First-principles data

With r²SCAN+rVV10, we obtain for a shorted metal-ferroelectric-metal structure of Pca2_1 Hf$_{0.5}$Zr$_{0.5}$O$_{2}$(001) with Ta-terminated TaC(111) as top and bottom electrodes (8 cation planes thick, ordered alloy, rock-salt TaC strained to fit the film, abrupt single-domain model, polarization counted from cubic fluorite, polarized from bottom to top, with one O moved from the film's outermost layer into the electrode at the bottom interface, one per 79 Å², neutral cell, planes counted from the interface that the polarization points away from) (remark: not checked against measurements) a defect-induced band shift relative to the Fermi level in cation plane 1 of 0.26 eV, a defect-induced band shift relative to the Fermi level in cation plane 2 of 0.18 eV, a defect-induced band shift relative to the Fermi level in cation plane 3 of 0.18 eV, a defect-induced band shift relative to the Fermi level in cation plane 4 of 0.14 eV, a defect-induced band shift relative to the Fermi level in cation plane 5 of 0.11 eV and a defect-induced band shift relative to the Fermi level in cation plane 6 of 0.08 eV.
With r²SCAN+rVV10, we obtain for a shorted capacitor of wurtzite Al0.67Sc0.33N (0001) between Mo(110) electrodes (8 cation planes thick, ordered alloy with zigzag chains of the rarer cation, bcc Mo strained to fit the film, abrupt single-domain model, polarized from bottom to top, with one N vacancy in the outermost layer at the top interface, one per 83 Å², neutral cell, planes counted from the interface that the polarization points away from) (remark: not checked against measurements) a defect-induced band shift relative to the Fermi level in cation plane 1 of -0.01 eV, a defect-induced band shift relative to the Fermi level in cation plane 2 of -0.04 eV, a defect-induced band shift relative to the Fermi level in cation plane 3 of -0.08 eV, a defect-induced band shift relative to the Fermi level in cation plane 4 of -0.13 eV, a defect-induced band shift relative to the Fermi level in cation plane 5 of -0.19 eV and a defect-induced band shift relative to the Fermi level in cation plane 6 of -0.21 eV.